Computed values

compound  space group  method  spin splitting of the valence band [meV]  coefficient α of the SOC-induced valence-band spin splitting [eV Å]  spin splitting of the conduction band [meV]  spin-splitting coefficient α for conduction electrons [eV Å]
C12H8CdCl2N2  C2/c  r²SCAN with spin–orbit coupling  0.00  0.00  0.00  0.00
rhombohedral cobalt oxyhydroxide (CoO2H)  No. 166  r²SCAN with spin–orbit coupling  0.00  0.00  0.00  0.00